First-principles data

Calculations on Hf(NH)Cl(ads) → Hf(NH)(ads) + Cl(ads) on HfN(100) with mixed Hf/N termination with harmonic transition-state theory on optB88-vdW//rev-vdW-DF2 (remark: the same calculation in rev-vdW-DF2 missed its lab check on barriers; the program warned about an electronic state) yield a log10 of the forward rate constant in s⁻¹ (200 °C) of 2.7, a log10 of the forward rate constant in s⁻¹ (300 °C) of 4.4, a log10 of the forward rate constant in s⁻¹ (400 °C) of 5.7 and a log10 of the backward rate constant in s⁻¹ (300 °C, per site at unit coverages) of 10.6. Calculations on Ni3 cluster adsorbed on the bare WC(0001) surface with W termination (lowest heaped or upright form) with r2SCAN+rVV10 yield a shortest Ni-Ni distance within the cluster of 2.32 Å, a shortest distance to a surface W atom of 2.41 Å, a net Bader charge on the cluster of -0.76 e, a net Hirshfeld spin moment on the cluster of 1.7 μB and an adhesion energy against the free cluster frozen in this shape (positive if bound) of 7.61 eV. Calculations on substitutional Mg on an In site with added H near the amorphous Al2O3/amorphous In3GaZn2O8 interface (2.4 Å into the amorphous In3GaZn2O8 from interface 1) with DFT (r2SCAN) (remark: one site in one model; the glass itself may hold the carrier; the same calculation in HSE06 missed its lab check) yield a transition level above valence band of amorphous In3GaZn2O8 (+2/0) of 0.04 eV. With r2SCAN ΔSCF on r2SCAN+rVV10 geometries, we obtain for a Ru atom (bonded to 9 C, and to Si of the surface) of intact adsorbed RuCp2 on bare Si(100), with buckled dimers (p(2×2)) (coverage 0.85 per nm²) (remark: its lab check passed, but had no case like this; partly dissociated, with a bond stretched by over 18%; its calibration, in a metal, may not carry over; less sure for a transition metal in a compound) a core-level Ru 3d5/2 binding energy (from the vacuum level of the adsorbate-free surface, calibrated to one measured line) of 285.81 eV.